DFT results

GGA-PBE predicts that cubic CsKAgSbCl6 in F-43m, No. 216 (remark: doubtful: the cell and its end members may not have kept one structure) has an energy relative to the composition-weighted average of Cs2AgSbCl6 and K2AgSbCl6 in their Fm-3m forms of 0.886 meV per atom.